When TlRuO4 (P42/mmc) is calculated with r2SCAN meta-GGA, the mass per unit volume is 7.15 g/cc, the formation energy ΔEcp relative to the most competing phases is 124 meV/atom, the atomization energy per atom is 4.12 eV/atom and the DOS(EF) is 0.24 per eV per atom. We ran r2SCAN+U on Mg3VO4 (I4132) and found that its volume per atom is 9.5 Å^3/atom. We ran PBEsol+DMFT at 600 K with a fixed double counting on Mn2VGa (Fm-3m) (double counting: fixed, kelvin: 600) and found that its smaller of the magnetic-ion shares of the valence and conduction band edge states in DMFT, taken as 0 when no gap exists or a wide band sets it is 0.00 %. When Mn6Si2B (P-62m) is calculated with r2SCAN meta-GGA, the volume per atom is 11.9 Å^3/atom. We ran PBEsol+DMFT at 600 K, paramagnetic on Mn2Nb5O4 (I4/mmm) (double counting: following, bands: pbesol, kelvin: 600) and found that its paramagnetic DMFT band gap is 0.0 eV, its mass enhancement m*/m from DFT+DMFT is 1.28, its Sommerfeld constant per formula unit calculated within DMFT is 12.5 mJ/(mol K²), its long-lived local magnetic moment (DMFT) is 0.31 μ_B and its DMFT instantaneous local magnetic moment is 1.85 μ_B. We ran r2SCAN+rVV10 on Hf4S5 (Pca21) and found that its magnetic moment is 0.00 μB/atom. We ran r2SCAN meta-GGA on a (01-12) slab of YAl2Si2 (P-3m1) and found that its specific surface energy is 0.88 J/m². We ran r2SCAN meta-GGA on Co7Pt (Fm-3m) and found that its modulus of rigidity (G) is 100 GPa and its Young modulus is 260 GPa. We ran r2SCAN meta-GGA on Ag3ZnO2 (Pmm2) and found that its magnetic moment is 0.00 μB/atom. When a (111) slab of NiPdGe (P4/nmm) is calculated with PET-MAD, on structures that it relaxed and DFT didn't (remark: on (111), with the saddle 0.46 eV below the gas), the H2 dissociation barrier starting from the gas-phase molecule, with energies and relaxed structures from a machine-learned interatomic potential is 0.00 eV. We ran r2SCAN meta-GGA on DyFe6Ga6 (Immm) and found that its altermagnetic (AM) stabilisation energy ΔE = min(E_non-AM) − min(EAM) is -126.0 meV per magnetic atom. When MnFeSi5 (Cmcm) is calculated with r2SCAN meta-GGA, the magnetic moment is 0.00 μB/atom. We ran r2SCAN meta-GGA on VN (P63/mmc) and found that its formation energy from the elements is -1.31 eV/atom. In the lab, VN (Fm-3m) shows a formation enthalpy of -217.2 kJ/mol (298 K). We ran r2SCAN meta-GGA on BaLa2MoO6 (P21) and found that its volume per atom is 15.5 Å^3/atom. We ran the learned potential PET-OMATPES, at its own relaxed structure and not DFT's on NiTiTe4 (P21/c) and found that its V0 (MLIP-relaxed structure) is 24.39 Å^3/atom, its formation energy ΔEf with structures relaxed and evaluated by a machine-learned interatomic potential is -0.385 eV/atom and its MLIP energy above competing phases (MLIP-relaxed structures) is 158 meV/atom. When Cr3GeC (Cmcm) is calculated with r2SCAN meta-GGA, the modulus of rigidity (G) is 94 GPa and the Young modulus is 231 GPa. When tetradymite Bi2Te2S (no spin) is calculated with r2SCAN+rVV10, the mass per unit volume is 7.34 g/cc and the atomization energy per atom is 2.98 eV/atom. In the lab, Bi2Te2S (tetradymite, R-3m) shows a density of 7.3 g/cm³ (natural mineral). We ran r2SCAN+U on Mn5Fe2O8 (P1) and found that its modulus of rigidity (G) is 64 GPa and its Young modulus is 168 GPa. When Ba2CaRuSb3 (P-1) is calculated with r2SCAN meta-GGA, the volume per atom is 33.0 Å^3/atom. When ZrTi2Mo18Se24 (P-1) is calculated with r2SCAN meta-GGA, the modulus of rigidity (G) is 35 GPa and the Young modulus is 88 GPa. When KTlBr4 (I41/a) is calculated with r2SCAN+rVV10, the magnetic moment is 0.00 μB/atom. We ran r2SCAN meta-GGA on YCoC2 (Amm2) and found that its volume per atom is 11.9 Å^3/atom. When AgNiO3 (Cmmm) is calculated with r2SCAN meta-GGA, the maximum magnetic moment on an individual atom is 0.36 μ_B, the saturation magnetization is 0.00 T and the absolute DOS spin polarization at EF is 76 %. When ScRh3O6 (P21/c) (no spin) is calculated with r2SCAN meta-GGA, the volume per atom is 10.8 Å^3/atom. We ran r2SCAN meta-GGA on BaLaSbO5 (I4/mmm) and found that its volume per atom is 16.8 Å^3/atom. When AlZrMoS5 (Cm) is calculated with r2SCAN meta-GGA, the volume per atom is 20.3 Å^3/atom. We ran r2SCAN meta-GGA on NaPdZn (Pnma) and found that its volume per atom is 18.6 Å^3/atom. We ran r2SCAN meta-GGA on Mn4AlSnGe (I4/mmm) and found that its volume per atom is 15.6 Å^3/atom. We ran r2SCAN meta-GGA on Mn2IrPd5 (P4/mmm) and found that its mass per unit volume is 11.82 g/cc, its formation energy ΔEcp relative to the most competing phases is 79 meV/atom, its atomization energy per atom is 4.53 eV/atom and its DOS(EF) is 0.85 per eV per atom. When K2NaScO3 (Cmme) is calculated with the RPA on the volume (on PBEsol's orbitals), the equilibrium volume V0 within the random phase approximation (RPA) is 18.02 Å^3/atom. We ran r2SCAN+rVV10 on Bi4TeS5 (P21/m) and found that its mass per unit volume is 6.95 g/cc, its formation energy ΔEcp relative to the most competing phases is 30 meV/atom and its atomization energy per atom is 3.20 eV/atom. We ran r2SCAN+rVV10 on SnSiO4 (P2) and found that its formation energy from the elements is -2.41 eV/atom.